r2SCAN+rVV10 run on Zn_n cluster (n = 6) adsorbed on a 1T-phase HfS2 monolayer, unreacted on the surface (remark: this method missed its lab check; a larger cell may hold a lower, longer shape) finished: heaped or upright minus flat-lying energy difference = 0.40 eV
r2SCAN+rVV10 run on a 4-atom W cluster on bare hexagonal La2O3(0001), unreacted with the surface (remark: this method missed its lab check) finished: heaped or upright minus flat-lying energy difference = 0.78 eV
rev-vdW-DF2 run on 3-atom In nanocluster on the (101) face of α-cristobalite SiO2 carrying 2.4 Me3SiO groups/nm² and 2.4 OH groups/nm², unreacted on the surface (remark: the same calculation in r2SCAN+rVV10 missed its lab check; may include a change of the surface itself; an atom lies within the surface; the flat form isn't level) finished: heaped or upright minus flat-lying energy difference = -0.26 eV
GGA-PBEsol run on a 6-atom Pd cluster on monolayer MoSe2, unreacted with the surface (remark: the same calculation in r2SCAN+rVV10 missed its lab check) finished: heaped or upright minus flat-lying energy difference = 0.01 eV
GGA-PBEsol run on Re_n cluster (n = 6) adsorbed on a 1T-phase PtSe2 monolayer, unreacted on the surface (remark: the same calculation in r2SCAN+rVV10 missed its lab check; rests on an intact structure that is metastable against reacting with the surface) finished: heaped or upright minus flat-lying energy difference = -3.94 eV
r2SCAN+rVV10 run on Co_5 on hydroxylated monoclinic HfO2(-111), terminal OH density 2.3 nm⁻², bridging OH density 2.3 nm⁻², unreacted on the surface (remark: this method missed its lab check) finished: heaped or upright minus flat-lying energy difference = 0.28 eV
r2SCAN+rVV10 run on 6-atom Co cluster adsorbed on Si(111) whose top Si atoms each carry one CH3, unreacted on the surface (remark: this method missed its lab check; may include a change of the surface itself; an atom lies within the surface; the lowest form lies wholly beneath the top layer; a larger cell may hold a lower, longer shape; the flat form isn't level) finished: heaped or upright minus flat-lying energy difference = -0.73 eV
rev-vdW-DF2 run on supported Mn_3 cluster on bare MgO(100), unreacted on the surface (remark: the same calculation in r2SCAN+rVV10 missed its lab check) finished: heaped or upright minus flat-lying energy difference = -0.40 eV
RPBE run on supported Co_4 cluster on bare IrO2(110), unreacted on the surface (remark: the same calculation in r2SCAN+rVV10 missed its lab check; the thin slab distorts) finished: heaped or upright minus flat-lying energy difference = 0.65 eV
HSE06+D3(BJ)//r2SCAN+rVV10 run on Sn cluster of 4 atoms on β-Si3N4(10-10) carrying 4.5 NH2/nm² and 4.5 NH/nm², unreacted on the surface (remark: the same calculation in r2SCAN+rVV10 missed its lab check; may include a change of the surface itself; the flat form isn't level) finished: heaped or upright minus flat-lying energy difference = -0.03 eV
r2SCAN+rVV10 run on a 5-atom Re cluster on monolayer MoS2, unreacted with the surface (remark: this method missed its lab check) finished: heaped or upright minus flat-lying energy difference = -2.45 eV
RPBE run on 5-atom Pd nucleus on a Pt(111) substrate, unreacted on the surface (remark: the same calculation in r2SCAN+rVV10 missed its lab check) finished: heaped or upright minus flat-lying energy difference = 0.66 eV
GGA-PBEsol run on Nb_4 cluster on graphene, unreacted on the surface (remark: the same calculation in r2SCAN+rVV10 missed its lab check) finished: heaped or upright minus flat-lying energy difference = -0.30 eV
r2SCAN+rVV10 run on a 4-atom Pd cluster on bare RuAl(110), unreacted with the surface (remark: this method missed its lab check; the program warned about an electronic state; the slab's magnetism may be an artefact) finished: heaped or upright minus flat-lying energy difference = 1.62 eV
rev-vdW-DF2 run on 4-atom Au nanocluster on a bare rutile TiO2(110) support, unreacted on the surface (remark: the same calculation in r2SCAN+rVV10 missed its lab check; depends on the slab's thickness) finished: heaped or upright minus flat-lying energy difference = 0.39 eV
r2SCAN+rVV10 run on a 5-atom Zn cluster on TiN(111), with a full layer of O in the places of the next N, unreacted with the surface (remark: this method missed its lab check; a larger cell may hold a lower, longer shape; an idealized termination) finished: heaped or upright minus flat-lying energy difference = 0.02 eV